At the r2SCAN+rVV10 level, tetragonal Ni7RhCu7Zn13Ge4 in P4mm, #99 shows a magnetic moment of 0.00 μ_B/atom.
At the DFT-r2SCAN level, hexagonal CsTh6Al7Ge2Si9 in P-6m2, #187 shows a magnetic moment of 0.00 μ_B/atom.
At the DFT-r2SCAN level, cubic YPd6Sn in Fm-3m, #225 shows a magnetic moment of 0.00 μ_B/atom.
According to r2SCANh, Cs3AgCu2Te2S in Cmcm has a magnetic moment of 0.00 μ_B/atom.